DFT-PBEsol run on zinc-blende BePo (F-43m), neutral point defect Vac(Be), Be-rich limit, 32-atom supercell finished: energy of formation = 1.03 eV